Simulation summary

According to Boltzmann equation in PET-MAD, on a structure that the potential relaxed and DFT didn't, Cu₂AlBSe₄ (space group I4̄) (temperature: 300) has a mean lattice thermal conductivity at 300 K by the Boltzmann equation in a learned potential of 4.85 W/(m K), a lattice thermal conductivity in its best direction at 300 K by the Boltzmann equation in a learned potential of 5.30 W/(m K), a lattice thermal conductivity in its worst direction at 300 K by the Boltzmann equation in a learned potential of 4.63 W/(m K), a ratio of the best direction's lattice thermal conductivity to the worst's at 300 K by the Boltzmann equation in a learned potential of 1.14, a mean lattice thermal conductivity with one isotope of each element at 300 K by the Boltzmann equation in a learned potential of 4.96 W/(m K) and a mean width of the phonons, as a share of their frequency, at 300 K by the Boltzmann equation in a learned potential of 1.97 %. At the r2SCAN+rVV10 level, the (001) surface plane of Cs₂S₂O₅ (space group P2₁/m) shows an ionization potential of 4.64 eV. According to DFT (r2SCAN), NbGe₂ (space group I4/mmm) has a net moment of 0.00 μB per atom. According to HSE06 with spin-orbit coupling where it matters, at 300 K, Sr₄As₂O (space group I4/mmm) has a density-of-states mass of the holes in HSE06 of 1.31 mₑ and a density-of-states mass of the electrons in HSE06 of 0.34 mₑ. At the DFT (r2SCAN) level, MgGe₂O₅ (space group Pmma) (temperature: 300) shows a lattice thermal conductivity in its best direction at 300 K by the Boltzmann equation in r2SCAN of 27.34 W/(m K), a mean lattice thermal conductivity with one isotope of each element at 300 K by the Boltzmann equation in r2SCAN of 14.87 W/(m K), a share of the heat-carrying phonons' scattering that is by four-phonon collisions at 300 K by the Boltzmann equation in r2SCAN of 7.8 %, a free path beyond which half of the heat is carried at 300 K by the Boltzmann equation in r2SCAN of 32.4 nm, a lattice thermal conductivity along a at 300 K by the Boltzmann equation in r2SCAN of 8.77 W/(m K) and a lattice thermal conductivity along b at 300 K by the Boltzmann equation in r2SCAN of 27.34 W/(m K). According to DFT (r2SCAN), BaLa2MnSe5 (space group I4/mcm) has a volume of 27.9 Å³ per atom. At the DFT (r2SCAN) level, FeF₃ (space group P6₃22) (start: r²SCAN) shows a band gap of the r2SCAN run from which G0W0 starts of 2.84 eV. Measurements on Si2Te3 (P-31c) find a formation enthalpy of -18.6 kcal/mol (298 K). According to hybrid DFT (HSE06), Si₂Te₃ (space group P6₁22) has an energy of formation of -0.15 eV per atom.